Simulation summary

cubic ordered Sn0.125Si0.875 (#215) was studied in r2SCAN, where its empirical-model Hv equals 9.002 GPa, its longitudinal acoustic velocity (polycrystalline average) equals 7.431 km s⁻¹, its vt (polycrystal) equals 4.450 km s⁻¹ and its θD from elastic constants equals 525.2 K.